DFT results

- chalcopyrite GeMgP2, tellurium substituting for phosphorus (Te_P), 1 in 16: PBEsol substitution energy E_sub 0.91 eV